Simulation summary

Be4CoAl (F-43m), Pd substituting for Co, 1 in 8 by DFT-r2SCAN → substitution energy -0.17 eV
MgCu2SiSe4 (Pmn21), Cl substituting for Se (site 1 of 3), 1 in 16 by DFT-HSE06 → substitution energy 0.82 eV
trigonal K3HfTa2O9 (P-3m1), point defect Sb_Ta, 1 out of 6 by r2SCAN+D3(BJ)-ATM+SOC (remark: doubtful: it includes the strain energy of another functional's geometry) → substitution energy 5.64 eV
1T-niobium disulfide, point defect Pt_Nb, 1 out of 9 by rVV10 → substitution energy 2.72 eV
tetragonal Ti8CN4 (P-4m2), point defect Sn_Ti (site 1 of 4), 1 out of 16 by DFT-PBEsol → substitution energy 5.09 eV
hexagonal MgIrGe (P-62m), point defect Al_Ge (next to 3 Ir and 6 Mg), 1 out of 9 by TPSS (remark: doubtful: it includes the strain energy of another functional's geometry) → substitution energy 0.23 eV
monoclinic BaAu8Cu4 (C2/m), point defect Ag_Au (14-fold site), 1 out of 16 by DFT-PBEsol → substitution energy 0.05 eV
orthorhombic Li2TaNbO6 (Pmm2), point defect S_O (next to 1 Nb), 1 out of 18 by DFT-PBEsol → substitution energy 3.29 eV
trigonal Pb6STe5 (P-3m1), point defect Sb_Pb (site 2 of 3), 1 out of 24 by DFT-PBEsol (remark: doubtful) → substitution energy 0.97 eV
hexagonal BaZnGa (P63/mmc), point defect Cs_Ba, 1 out of 8 by DFT-HSE06 → substitution energy 1.80 eV
hexagonal Zr3Ti3Sn2Si (P-62m), point defect Mo_Zr, 1 out of 9 by SevenNet-0 (machine-learned potential) → substitution energy 0.81 eV
Heusler ScAu2Al, point defect Pb_Al, 1 out of 8 by DFT (LDA) (remark: doubtful: it includes the strain energy of another functional's geometry) → substitution energy 1.17 eV
orthorhombic Ta2AuAl (Immm), point defect Cu_Au, 1 out of 9 by r2SCAN+D3(BJ)-ATM → substitution energy 0.73 eV
orthorhombic ScPtGe (Pnma), point defect Zn_Pt, 1 out of 8 by BEEF-vdW (remark: doubtful: it includes the strain energy of another functional's geometry) → substitution energy 1.61 eV
chalcopyrite silver indium selenide (I-42d), point defect Na_In, 1 out of 8 by MS0 (remark: doubtful: it includes the strain energy of another functional's geometry) → substitution energy 0.85 eV
tetragonal Sr2FeAlO6 (P4/mmm), point defect Si_Al, 1 out of 4 by DFT-HSE06 (remark: doubtful: it includes the strain energy of another functional's geometry) → substitution energy -1.38 eV
Sr2LaInTe4 (P2/m), Sb substituting for Te (next to 2 In, 1 La and 3 Sr), 1 in 16 by r2SCAN+D3(BJ) (remark: doubtful: it includes the strain energy of another functional's geometry) → substitution energy 1.66 eV
orthorhombic cadmium stannate, point defect Zr_Cd, 1 out of 8 by DFT-r2SCAN (remark: doubtful) → substitution energy -3.65 eV
hexagonal TaWV2S8 (P-6m2), point defect P_S (site 4 of 4), 1 out of 24 by HSE06+D3(BJ) (remark: doubtful: the run may have ended in a false, metastable or unconverged electronic or spin state) → substitution energy 2.23 eV
ScIn2Al2N5 (Imm2), Pb substituting for Al, 1 in 10 by DFT (LDA) (remark: doubtful: it includes the strain energy of another functional's geometry) → substitution energy 5.22 eV
orthorhombic ordered Ga0.4Al0.6N (Imm2), point defect Cd_Al (site 2 of 2), 1 out of 15 by optB86b-vdW (remark: doubtful: it includes the strain energy of another functional's geometry) → substitution energy 5.99 eV
monoclinic LuCo3 (C2/m), point defect Ir_Co (site 2 of 3), 1 out of 27 by DFT-r2SCAN (remark: doubtful: this method may have relaxed the cell to another structure than the given one) → substitution energy -0.64 eV
MgBi2O6 (P42/mnm), W substituting for Bi, 1 in 8 by r2SCAN+D3(BJ)-ATM → substitution energy -5.50 eV
β-mercury sulfide, point defect Sb_S, 1 out of 16 by optB88-vdW (remark: doubtful: it includes the strain energy of another functional's geometry) → substitution energy 1.58 eV
cubic Mg4LaY (F-43m), point defect Ca_Y, 1 out of 8 by DFT-PBEsol → substitution energy -0.11 eV
ZrPdAs (P31m), Hf substituting for Zr, 1 in 9 by r2SCAN+SOC (remark: doubtful: it includes the strain energy of another functional's geometry) → substitution energy 0.45 eV
rhombohedral La8As3Se5 (R-3m), point defect I_Se (site 1 of 3), 1 out of 10 by vdW-DF3-opt1 (remark: doubtful: it includes the strain energy of another functional's geometry) → substitution energy 1.59 eV
tetragonal HfFePdAl (I-4m2), point defect Cd_Al, 1 out of 8 by DFT-r2SCAN → substitution energy 1.42 eV
monoclinic strontium dialuminate (C2/c), point defect As_O (site 1 of 4), 1 out of 28 by DFT-PBEsol → substitution energy 7.54 eV
rhombohedral Y8GaSe4S3 (R-3m), point defect I_Se (site 2 of 2), 1 out of 8 by DFT-r2SCAN → substitution energy 2.36 eV
trigonal LaCrP2O8 (P-3), point defect Si_P, 1 out of 6 by DFT-r2SCAN (remark: doubtful) → substitution energy 0.76 eV
AgAlO2 (Pna21), Co substituting for Ag, 1 in 8 by DFT-PBEsol → substitution energy 0.86 eV